Simulation summary

Compound & Space group & Case & Method & Result \\
\hline
YMn3Ga9 & C2/m, No. 12 & - & PBEsol+DMFT & largest local d moment surviving at long times in the paramagnet 1.612 μB; largest instantaneous d-shell magnetic moment 2.453 μB; quasiparticle mass renormalisation 2.726 \\
Ti3FePdNi3 & P4mm, No. 99 & on the lattice of Mn3FePdNi3 & PBEsol+DMFT & largest local d moment surviving at long times in the paramagnet 2.465 μB; largest instantaneous d-shell magnetic moment 2.692 μB \\
L12 Fe3Ga & - & - & PBEsol+DMFT & largest local d moment surviving at long times in the paramagnet 1.662 μB; largest instantaneous d-shell magnetic moment 2.260 μB \\
Hf2TiVO8 & C2/m, No. 12 & - & PBEsol+DMFT & largest local d moment surviving at long times in the paramagnet 1.008 μB; largest instantaneous d-shell magnetic moment 1.531 μB \\